Simulation summary

formula & symmetry & system & measured & theory & remark & heat of formation [eV/atom] \\
\hline
orthorhombic Mo$_2$C & - & - & formation enthalpy -52.3 kJ/mol (orthorhombic, 298 K) & r2SCAN & - & -0.2 \\
FeW$_3$ & No. 225 & - & - & PBEsol & - & 0.2 \\
BaGaGeSb$_3$ & No. 11 & - & - & MS2 & doubtful: it includes the strain energy of another functional's geometry & -0.3 \\
Sr8Ag & I4/mmm & - & - & PBEsol & - & 0.0 \\
Mn$_4$GaAl$_5$ & No. 12 & - & - & MACE-MPA-0 (machine-learned potential) & - & -0.2 \\
Y$_2$CuGe$_6$ & No. 38 & - & - & PBEsol & - & -0.5 \\
PtBi$_2$ & No. 58 & - & - & r²SCAN+SOC & doubtful: it includes the strain energy of another functional's geometry & -0.2 \\
chalcopyrite CuBSe2 & I-42d & - & - & r²SCAN+D3(BJ)-ATM & - & -0.2 \\
Ag$_7$Cu$_2$ & No. 164 & - & - & SevenNet-l3i5 (machine-learned potential) & - & 0.0 \\
Cu$_4$ScInAl$_2$S$_4$Se$_4$ & No. 5 & - & - & PBEsol & - & -0.7 \\
Ca$_3$N$_2$ & No. 12 & - & Ca3N2 (Ia-3): formation enthalpy -103.2 kcal/mol, or -0.895 eV/atom & PET-MAD-S 1.6 (machine-learned potential) & - & -0.9 \\
Sc$_4$PtNi$_2$Au & No. 166 & - & - & r2SCAN & - & -0.8 \\
Pt$_3$PdSe$_8$ & No. 166 & - & - & rVV10 & - & -0.3 \\
Ta$_8$PdPt & No. 2 & - & - & HSE06 & - & -0.2 \\
LaCoAl & Pbcm & - & - & r²SCAN-L & doubtful: it includes the strain energy of another functional's geometry & -0.3 \\
IrPb & No. 63 & - & - & PET-OMAD-S (machine-learned potential) & - & 0.3 \\
Ta3Nb4C2N5 & P3m1 & - & - & HSE06 & - & -1.0 \\
Mg$_3$Se$_2$Te & No. 9 & - & - & r2SCAN & - & -1.3 \\
Pd8Au3 & C2/m & - & - & HSE06 & doubtful: it includes the strain energy of another functional's geometry & -0.1 \\
Ba$_3$LaAg$_4$ & No. 123 & - & - & r2SCAN & - & -0.2 \\
Pb$_2$SeTe & No. 129 & - & - & r2SCAN & - & -0.6 \\
VSn$_4$Se$_{10}$ & No. 12 & nanosheet, 1L & - & r²SCAN+D3(BJ) & - & -0.4 \\
Ca$_2$PF & No. 59 & - & - & PBEsol+D3(BJ) & doubtful: it includes the strain energy of another functional's geometry & -2.2 \\
Y$_2$PtAg & No. 123 & - & - & HSE06 & doubtful: it includes the strain energy of another functional's geometry & -0.9 \\